Q: What does PET-MAD-S 1.6+D3(BJ) (machine-learned potential) give for HgPF₆Br in P1?
A: The mean atomic volume is 16 A^3/atom.

Q: What does GGA-PBEsol give for ordered Ga₀.₂₅Al₀.₇₅P₀.₇₅Sb₀.₂₅ in Cm?
A: The mean atomic volume is 22 A^3/atom.

Q: What does EAM (force field) give for Ag3Cu2Pt2 in Fmmm (remark: doubtful: it relaxed to a cell whose proportions differ from the given one's by over 8%)?
A: The mean atomic volume is 15 A^3/atom.

Task: estimate the GGA-PBEsol result for RuWO₅ in Amm2.
Answer: mean atomic volume 13 A^3/atom

Task: estimate the r²SCAN result for TaMn₅Al₄ in P4/mmm (remark: doubtful).
Answer: mean atomic volume 14 A^3/atom

Task: estimate the SevenNet-0 (machine-learned potential) result for Bi2OS2 in C2/m.
Answer: mean atomic volume 25 A^3/atom

Task: estimate the GGA-PBEsol result for YRu4As6P6 in R-3.
Answer: mean atomic volume 16 A^3/atom

Task: estimate the GGA-PBEsol result for Zr₂Co₂Sn in Cmmm.
Answer: mean atomic volume 17 A^3/atom

Task: estimate the PET-MAD-S 1.6 (machine-learned potential) result for YScInN3 in P4/nmm.
Answer: mean atomic volume 13 A^3/atom

Q: What does PET-OMAD-S (machine-learned potential) give for Ca₃Al₂Ge₄ in C2/m?
A: The mean atomic volume is 22 A^3/atom.

Task: estimate the TM result for GaAl₅P₃Sb₃ in Pmm2.
Answer: mean atomic volume 24 A^3/atom

Q: What does PET-OMat-S (machine-learned potential) give for calcium orthovanadate in C2/m?
A: The mean atomic volume is 14 A^3/atom.

Task: estimate the GGA-PBEsol result for MnCo₂Zn in Fm3̄m.
Answer: mean atomic volume 11 A^3/atom

Task: estimate the HSE result for Mg₂LaPt in Cmcm.
Answer: mean atomic volume 23 A^3/atom

Q: What does GGA-PBEsol give for InGa₄AlP₄Sb₂ in Cm?
A: The mean atomic volume is 24 A^3/atom.

Task: estimate the rev-vdW-DF2 result for Hf₃TaSe₄Te₄ in Cm.
Answer: mean atomic volume 27 A^3/atom